| crystal | symmetry | case | functional | remark | result | experiment |
|---|---|---|---|---|---|---|
| Sc3GaAlN5 | Cm | - | HSE03 | - | computed bandgap energy 1.55 eV | - |
| CoPd | No. 59 | +1.5% (010) biaxial strain | DFT-PBEsol | - | cell volume per atom 12.8 Å³/atom | - |
| LaZn | Pm-3m | - | DFT-r2SCAN | - | N(E) within ~0.2 eV of E_F 0.999 states/eV per atom; avg. Fermi velocity v_F 4.156 10⁵ m/s; shear modulus (VRH average) 27.21 GPa; isotropic Young's modulus in the Voigt–Reuss–Hill (VRH) scheme 68.98 GPa; C11 72.57 GPa; C12 37.92 GPa | - |
| antimony selenide | No. 12 | - | PBE+D3(BJ)-ATM | - | computed bandgap energy 0.15 eV | Sb2Se3 (Pnma): band gap 1.15 eV |
| Cu3S4 | No. 227 | - | MACE-MPA-0 (machine-learned potential) | - | cell volume per atom 16.7 Å³/atom | - |
| Li2FeCo3O8 | R3m | - | DFT-PBE | doubtful | N(E) within ~0.4 eV of E_F 0.393 states/eV per atom; spin polarisation in the vicinity of the Fermi level 63.28 % | - |
| B2 MgAg | - | - | DFT-PBE | - | N(E) within ~0.2 eV of E_F 0.287 states/eV per atom; avg. Fermi velocity v_F 12.64 10⁵ m/s | - |
| ordered AlSb0.75P0.25 | No. 215 | uniaxial strain ∥ [111]: +3%, transverse dimensions constant | WC | - | effective mass of electrons 0.20 m0 | - |
| ordered In0.2Ga0.8N | No. 160 | +3% (0001) biaxial strain | DFT-PBEsol | - | direction-averaged hole mass m_h (harmonic mean) 0.356 m0; E_strained − E_unstrained 23.35 meV per atom; average of the two in-plane principal stresses (tension taken as positive) 9.624 GPa | - |
| GaBP2 | No. 156 | - | MACE-MPA-0 (machine-learned potential) | - | lowest optical-branch frequency at the BZ center (negative for an imaginary mode) 120.7 cm⁻¹ | - |
| Au3Cu3In2 | Amm2 | - | PET-OMAD-S (machine-learned potential) | - | cell volume per atom 16.1 Å³/atom | - |
| CuAu-ordered Ga0.5In0.5P | - | +1.6% (001) biaxial strain | DFT-PBEsol | - | strain along the (001) plane normal -1.619 % | - |
| SnGe3TeSe3 | No. 6 | +0.8% (001) biaxial strain | DFT (LDA) | - | cell volume per atom 24.3 Å³/atom | - |
| delafossite copper indium oxide | - | - | DFT-PBE | - | lowest optical-branch frequency at the BZ center (negative for an imaginary mode) 122.0 cm⁻¹ | - |
| CoAg | Cmmm | - | WC | - | net magnetic moment μ 0.88 μ_B/atom | - |
| MnCdSn2O6 | No. 146 | - | DFT-PBE | - | net magnetic moment μ 0.50 μ_B/atom | - |
| ordered GeS0.25Se0.75 | No. 123 | - | DFT-PBEsol | - | bulk modulus 68 GPa | - |
| AlB7N8 | No. 25 | - | optB88-vdW | - | cell volume per atom 9.6 Å³/atom | - |
| Al2NP | No. 115 | - | DFT-r2SCAN | - | C13 103.5 GPa; C33 158.3 GPa; C44 86.20 GPa; ν_VRH 0.270; Vickers hardness (empirical model) 10.89 GPa; isotropic aggregate V_P 9.041 km/s | - |
| Fe4Co3 | No. 146 | - | SevenNet-l3i5 (machine-learned potential) | - | cell volume per atom 11.6 Å³/atom | - |
| AgCuAl2 | No. 44 | - | PET-OMat-S (machine-learned potential) | - | lowest optical-branch frequency at the BZ center (negative for an imaginary mode) 89.92 cm⁻¹ | - |
| AuNiB | No. 31 | - | DFT-r2SCAN | doubtful: it includes the strain energy of another functional's geometry | formation enthalpy 0.18 eV/atom | - |
| ordered Si0.5Ge0.5 | No. 51 | - | DFT-PBE | - | cell volume per atom 22.0 Å³/atom | - |
| CsBe2BO3F2 | No. 155 | - | DFT-PBEsol | doubtful | direction-averaged hole mass m_h (harmonic mean) 2.524 m0 | - |